DFT results

## Ba2AlNbO6 (P63mc)
r2SCAN results
bulk modulus: 158 GPa

## rhombohedral GeAs2Se4 (R-3m)
HSE06+D3 results
formation energy: -0.13 eV/atom

## trigonal AlSiCN (P3m1)
r2SCAN+rVV10 results
bulk modulus: 220 GPa

## In3TaO7 (P-1)
HSEsol results
computed band gap: 4.27 eV

## CoB2 (Pmmn)
r2SCAN results
net magnetic moment: 0.30 μB/atom

## hexagonal TlHf2GeTe2 (P63/mmc)
r2SCAN+rVV10 results
formation energy: -0.67 eV/atom

## orthorhombic Rb3Au (Cmcm)
r2SCAN+rVV10 results
net magnetic moment: 0.00 μB/atom

## monoclinic LaTh3C4 (Cm)
r2SCAN+rVV10 results
remark: the magnetic order is undecided
largest atomic moment: 0.09 μB
magnetisation: 0.05 T
size of the spin polarisation at Fermi level: 26 %

## monoclinic CaLaNiTaO6 (P21)
r2SCAN+U results
volume: 12.3 Å³/atom

## orthorhombic MnIrB2 (Amm2)
r2SCAN results
volume: 9.6 Å³/atom

## AcPdTl (P-62m), (11-21) surface
r2SCAN results
adsorption energy of C by r2SCAN: 3.34 eV
adsorption energy of CH3 by r2SCAN: 0.37 eV
adsorption energy of C less that of CH3 by r2SCAN: 2.97 eV

## triclinic Cd14GeTe16 (P1), (001) face
r2SCAN+rVV10 results
surface energy: 0.46 J/m2